Task: estimate the r2SCAN-D4//ωB97X-D3(BJ) result for gaseous C2F (name: fluoroethynyl radical).
Answer: adiabatic IP 11.00 eV